| Formula | Case | Functional | Remark | Result |
|---|---|---|---|---|
| H elimination from adsorbed cyclo[CH$_2$CH$_2$CH$_2$CH$_2$CH$_2$] to cyclo[CH$_2$CH$_2$CH$_2$CH$_2$CH]* and H* on the D0₂₃-ZrAl$_3$(110) surface terminated by Al | - | r2SCAN+rVV10//rev-vdW-DF2 | not checked against measurements | reaction energy E$_{rxn}$, non-interacting separate adsorbates 0.20 eV |
| reaction HfH(cyclo[CCHCHCHCH])* → Hf(cyclo[CCHCHCHCH])* + H* on Hf/N-terminated HfN(100) | - | RPBE//rev-vdW-DF2 | this method puts whole depositions too far uphill | reaction energy E$_{rxn}$, non-interacting separate adsorbates 0.85 eV |
| the reaction cyclo[C(CHCH2)CHCHCHCH]* → cyclo[C(CHCH)CHCHCHCH]* + H* on Al-terminated Ni2Al3(10-11) | - | r2SCAN+rVV10//rev-vdW-DF2 | not checked against measurements | reaction energy E$_{rxn}$, non-interacting separate adsorbates 0.30 eV |
| SiCl$_2$* → SiCl* + Cl* step on Mo$_3$Si(110) with Si termination and 4.4 Cl per nm² preadsorbed | A = 1.35 nm² | r2SCAN+rVV10//rev-vdW-DF2 | not checked against measurements | reaction energy E$_{rxn}$, non-interacting separate adsorbates -0.11 eV |
| splitting of CCHCHCCO* into co-products CCHCHC* and CO* on the (111) face of platinum | - | r2SCAN+rVV10//rev-vdW-DF2 | not checked against measurements | reaction energy E$_{rxn}$, non-interacting separate adsorbates -0.96 eV |
| a-Al$_3$O$_3$N | reaction Al-O + HCl → Al-Cl + H-O of one molecule with one Al-O bond, lowest identified by screening such bonds | rev-vdW-DF2 on r2SCAN+rVV10 geometries | the same calculation in r2SCAN+rVV10 missed its lab check on reaction energies; a learned potential made the glass; the search is unsure in glasses with a metal; the attacked bond doesn't fully break | E(product) − E(empty glass) − E(free molecule) 0.39 eV |
| the reaction Ti(CH3)* → Ti* + CH3* on Si/Ti-terminated C54-TiSi2(131) (axes a < b < c) | - | RPBE//rev-vdW-DF2 | this method puts whole depositions too far uphill | reaction energy E$_{rxn}$, non-interacting separate adsorbates 0.49 eV |
| Al(CH$_3$)$_2$Cl$_2$* + RuCl(CO)$_3$* → Ru(CH$_3$)Cl(CO)$_3$* + Al(CH$_3$)Cl$_2$* step on the (110) surface of RuAl with mixed Al/Ru termination | - | optB88-vdW//rev-vdW-DF2 | this method puts whole depositions too far uphill; a bond is so stretched that an adsorbate may be little more than its pieces | reaction energy E$_{rxn}$, non-interacting separate adsorbates -0.49 eV |
| the reaction CH3CH2CH2CH* → CH3CH2CH2C* + H* on Mo/Si-terminated tetragonal MoSi2(110) | - | rev-vdW-DF2 | not checked against measurements | reaction energy E$_{rxn}$, non-interacting separate adsorbates -0.44 eV |
| reaction Sc(N(CH3)2)* → Sc* + N(CH3)2* on Sc/Si-terminated ScSi(010) (axes c < a < b) | - | rev-vdW-DF2 | this method puts whole depositions too far uphill | reaction energy E$_{rxn}$, non-interacting separate adsorbates 0.86 eV |
| hydroxylated (101) surface of α-cristobalite SiO$_2$, 4.9 OH nm⁻², all single silanols | reaction O-Zr(NMe2)3* + O3 → O-Zr(NMe2)2(NMeCH2-OOOH)* (oxidant's insertion; following O-H* + Zr(NMe2)4 → O-Zr(NMe2)3* + HNMe2; the grafted Zr is bonded to one O and one OH of the surface), surface supercell of 1.63 nm² | rev-vdW-DF2//r2SCAN+rVV10 | not checked against measurements; other bonds change too; the starting surface has a lower form | reaction energy from separated reactants to product -2.31 eV |
| a-SiC:H with 42 at.% H (modeled as Si$_{40}$C$_{44}$H$_{60}$) | reaction Si-CH3 + HBr → Si-Br + CH4 of one molecule with one Si-CH3 bond, 1.87 Å Si–C bond, the one site taken for a low TS, attacked Si neighbours 1 H and 3 C, leaving C neighbours 3 H and 1 Si, 107°, 112° and 114° to the bond | r2SCAN on r2SCAN+rVV10 geometries | the same calculation in r2SCAN+rVV10 missed its lab check on reaction energies; the glass is a bond-switching model | reaction energy (relative to the gas-phase molecule and pristine glass, by-product in the gas phase, negative if exothermic) -1.20 eV |
| reaction Ru(cyclo[CCHCHCHCH])* → Ru* + cyclo[CCHCHCHCH]* on Ru/Si-terminated CsCl-type RuSi(110) precovered with 14.4 Si per nm² | A = 0.97 nm² | optB88-vdW//rev-vdW-DF2 | this method puts whole depositions too far uphill; the surface itself rearranges; the layer rearranges into a higher form than its reference, and a lower one may exist; an adsorbed state may be short-lived | reaction energy E$_{rxn}$, non-interacting separate adsorbates 0.04 eV |
| the reaction CH3OH* → CH2OH* + H* on Ru(0001) precovered with 1.9 chd per nm² | 1.59 nm² cell, chd: 1,3-cyclohexadiene | r2SCAN+rVV10//rev-vdW-DF2 | not checked against measurements | reaction energy E$_{rxn}$, non-interacting separate adsorbates -0.34 eV |
| a-ZrSiO$_4$ | reaction Zr-O + NH3 → Zr-NH2 + H-O of one molecule with one Zr-O bond, attack on the Zr of one ZrO7 unit, at a 1.93 Å bond selected for a low-lying TS and product, leaving O shared by 2 Zr at an angle of 116° | rev-vdW-DF2 on r2SCAN+rVV10 geometries | the same calculation in r2SCAN+rVV10 missed its lab check on reaction energies; a learned potential made the glass; other bonds change too; the search is unsure in glasses with a metal; the attacked bond doesn't fully break | E(product) − E(empty glass) − E(free molecule) -0.52 eV |
| reaction AlH2(iPr-amd)* → AlH(iPr-amd)* + H* on Al/Cu-terminated η2-CuAl(001) (axes b < c < a) | iPr-amd: N,N'-diisopropylacetamidinate | optB88-vdW//rev-vdW-DF2 | this method puts whole depositions too far uphill | reaction energy E$_{rxn}$, non-interacting separate adsorbates -0.22 eV |
| a-GeSe | reaction Ge-Se + HCl → Ge-Cl + H-Se of one molecule with one Ge-Se bond, for cleavage of one 2.55 Å bond selected for a low transition-state energy, where the attacked Ge has 2 Se neighbors and the departing Se has 2 Ge neighbors, with an Ge–Se–Ge angle of 107° | r2SCAN+rVV10 | this method missed its lab check on reaction energies; a learned potential made the glass; the attacked bond doesn't fully break | E(product) − E(empty glass) − E(free molecule) 0.06 eV |
| Ge(111) capped by a monolayer of H, one on each topmost Ge | etch step (*Ge)SiH3 + H(g) → *Ge• + SiH4(g) (H• breaking the last Si-Ge back bond, from the Si side), cell area 1.25 nm² | r2SCAN+rVV10 | not checked against measurements | ΔE$_{rxn}$ (separated reactants → separated products) -1.19 eV; energy of the adsorbed products relative to the separated reactants, before desorption -1.36 eV; energy to desorb the gaseous product 0.17 eV |
| AlH$_3$Cl* → AlH$_3$* + Cl* on θ-CuAl$_2$(101) (Al/Cu-terminated) | - | r2SCAN+rVV10//rev-vdW-DF2 | this method puts whole depositions too far uphill | reaction energy E$_{rxn}$, non-interacting separate adsorbates -0.21 eV |
| C$_2$H$_2$* → CHC* + H* on Al-precovered Al/Ir-terminated IrAl(110) (15.6 Al/nm²) | A = 1.02 nm² | optB88-vdW//rev-vdW-DF2 | not checked against measurements | reaction energy E$_{rxn}$, non-interacting separate adsorbates 0.88 eV |
| splitting of an adsorbed H$_2$ molecule into 2 H adatoms on H-precovered Ir(211), initial H coverage 9.1 nm⁻² | A = 1.09 nm² | r2SCAN+rVV10//rev-vdW-DF2 | not checked against measurements | reaction energy E$_{rxn}$, non-interacting separate adsorbates -1.10 eV |
| reaction SiH4* → SiH3* + H* on Si-terminated PtSi(011) (axes b < a < c) precovered with 3.8 CH2CHCH2 per nm² | A = 1.58 nm² | optB88-vdW//rev-vdW-DF2 | not checked against measurements | reaction energy E$_{rxn}$, non-interacting separate adsorbates -0.71 eV |
| clean InAs(110) surface | etch step (*AsH)(*Cl)InCl2 → the surface without it + InCl3(g) (InCl3 leaving; once the site has reacted with 3 HCl), cell area 1.57 nm² | RPBE//r2SCAN+rVV10 | not checked against measurements | E$_{rxn}$ to the isolated products 0.65 eV; energy to desorb the gaseous product 0.65 eV |
| fluorine-covered rutile TiO$_2$(110) slab with 5.2 atop and 5.2 bridge-site F atoms per nm² | etch step *TiF + *O + HF(g) + H2O(g) → *TiF-F + *O-H + H2O(g) (HF splitting its H-F bond over TiF and O, with H2O as the proton's relay), cell area 1.15 nm² | rev-vdW-DF2//r2SCAN+rVV10 | not checked against measurements; an adsorbed atom ends beneath the surface; other bonds change too; sensitive to the slab's thickness; the surface is metastable, as it has a lower form | best-site net reaction energy including product desorption, relative to the separated reactants 0.07 eV |